Calculated properties

monoclinic Sr₄AsP₃F₄ in Cm, #8 was studied in MS1, where its density of states within about 0.4 eV of the Fermi level equals 0.153 states/eV per atom.

A W_V center in trigonal BaMgAg₂V₂O₈ in P3̄, #147 (1 of 6 replaced) was studied in HSE (remark: doubtful: a missing or small moment may come from starting with too little spin, or none), where its calculated widest gap near the Fermi level equals 3.806 eV and its calculated gap between filled and empty levels equals 0.000 eV.

A P_O center (site 1 of 5) in orthorhombic BaV₂O₆ in C222, #21 (1 of 18 replaced) was studied in HSE (remark: doubtful: it includes the strain energy of another functional's geometry), where its substitution energy equals 6.01 eV.

Within rMS-RPBEl, a Hg_Cd center in tetragonal K₂NaCdF₆ in I4/m, #87 (1 of 4 replaced) is found to have a density of states within about 0.4 eV of the Fermi level of 0.529 states/eV per atom.

Within HSE06+D3(BJ), a neutral V_S center (site 3 of 3) in trigonal TiSn₃S₆Se₂ in P3̄m1, #164 (supercell size: 36 atoms) (remark: doubtful) is found to have a calculated widest gap near the Fermi level of 0.693 eV.

A Ga_Au center (6-fold site) in monoclinic Au₃Sb₂ in P2₁/c, #14 (1 of 18 replaced) was studied in r²SCAN, where its density of states within about 0.4 eV of the Fermi level equals 0.349 states/eV per atom.

Within HSE, a Re_Sr center in tetragonal Sr₂SnO₄ in P4₂/ncm, #138 (1 of 8 replaced) (remark: doubtful: differences from other cells or methods may come from unequal k-meshes, smearings or other settings) is found to have a largest spin moment on one atom of 1.722 μB.

Within GGA-PBEsol, rhombohedral K₂HF in R3̄m, #166 is found to have a calculated band gap of 3.46 eV.

Within r2SCAN+D3(BJ), a neutral Mo vacancy (site 3 of 3) in ZrMo3S7Te in P3m1 (36-atom cell) is found to have a mean outward shift of the defect site's first shell of neighbours of 0.214 Å and a largest shift of a host atom of 0.476 Å.

Within HSE, K3HWOS4 in Pmn21 is found to have a calculated widest gap near the Fermi level of 3.382 eV and a calculated gap between filled and empty levels of 3.382 eV.

The (100) surface of orthorhombic Sc₂BiSbO₈ in Cmmm, #65 (slab thickness = 10.0 Å) was studied in GGA-PBEsol, where its work function equals 7.26 eV.

Within r²SCAN, an Ag_Zn center (site 1 of 2) in rhombohedral Zn₂In₂S₅ in R3m, #160 (1 of 8 replaced) (remark: doubtful: it includes the strain energy of another functional's geometry) is found to have a substitution energy of 1.54 eV.

Within DD-r2SCANH, post-titanite CaGe₂O₅ is found to have a calculated widest gap near the Fermi level of 6.295 eV and a calculated gap between filled and empty levels of 6.295 eV.

A P_Ge center (site 4 of 4) in triclinic Si₅CGe₄ in P1, #1 (1 of 12 replaced) was studied in PET-OMAD-S (machine-learned potential) (remark: doubtful: the cells may differ in a second way, such as a distortion that only some of them made, so their differences needn't come from the stated change), where its substitution energy equals 0.04 eV.

The (112̄0) surface of hexagonal LaYNi₄Sn₂ in P6̄m2, #187 (slab thickness = 10.9 Å) was studied in r²SCAN, where its mean distance to the nearest neighbour equals 2.608 Å, its distance between the film's outermost nuclei equals 9.005 Å and its shortest distance between two atoms equals 2.515 Å.

Within mBEEF, an Ag_Cu center in tetragonal Cu₂HgSnTe₄ in I4̄2m, #121 (1 of 8 replaced) (remark: doubtful: it includes the strain energy of another functional's geometry) is found to have a substitution energy of 0.00 eV.